HSE06 ΔSCF on r2SCAN+rVV10 geometries predicts that a C atom (bonded to H and 2 C, and to Hf of the surface; one of 3 alike) of intact adsorbed MgCp2 on HfO2(-111) (monoclinic, clean surface) (θ = 0.76 nm⁻²) (remark: not checked against measurements; partly dissociated, with a bond stretched by over 18%) has a C 1s binding energy minus that of C bonded to H, 2 C and Mg in gaseous MgCp2 of -0.84 eV.